DFT results

| formula | system | functional | remark | mean phonon-defect scattering rate τ⁻¹ at 2 THz from the force-constant perturbation V<sub>K</sub> alone [ns⁻¹] | mean phonon-defect scattering rate τ⁻¹ at 3 THz from the force-constant perturbation V<sub>K</sub> alone [ns⁻¹] | mean phonon-defect scattering rate τ⁻¹ at 4 THz from the force-constant perturbation V<sub>K</sub> alone [ns⁻¹] | mean phonon-defect scattering rate τ⁻¹ at 6 THz from the force-constant perturbation V<sub>K</sub> alone [ns⁻¹] | mean phonon-defect scattering rate τ⁻¹ at 8 THz from the force-constant perturbation V<sub>K</sub> alone [ns⁻¹] | mean phonon-defect scattering rate τ⁻¹ at 12 THz from the force-constant perturbation V<sub>K</sub> alone [ns⁻¹] |
|---|---|---|---|---|---|---|---|---|---|
| 4H-silicon carbide | K substitutional on C (K<sub>C</sub>), 4H, C(h) site, charge state +1, 2 unpaired electrons, free-carrier scattering neglected, defect concentration 1×10²⁰ cm⁻³ | PBEsol (partly with r2SCAN force constants) + T-matrix and Boltzmann transport | the same calculation in r2SCAN missed its lab check on dopants that give free carriers; the defect's scattering is probably a little low; leaves out scattering by the defect's spin or reorientation; from a small supercell, whose images affect the defect strongly; sensitive to a small gap between the defect's levels | 1.3 | 12 | 260 | 86 | 140 | 150 |